Calculated properties

With HSE06, as a correction to r2SCAN+rVV10, we obtain for a rhombohedral K2Mg(CO3)2(0001) slab (space group R-3m, No. 166) an ionisation energy by HSE06 of 4.67 eV and an electron affinity by HSE06 of -1.50 eV.
Calculations on hexagonal Ga2S3 (space group P61) with the study of doping limits (r2SCAN, against HSE06's band edges) yield a n-type doping limit below the conduction-band bottom of 0.20 eV and a p-type doping limit above the valence-band top of 0.26 eV.
With HSE06, we obtain for rhombohedral Ba24Bi15SbO64 (space group R3m, No. 160) a calculated band gap of 2.98 eV.
With r²SCAN, we obtain for triclinic CoGe15Te8Se8 (space group P1, No. 1) a density of 5.62 g/cm³, an energy above competing phases of 93 meV/atom and a cohesive energy of 3.24 eV/atom.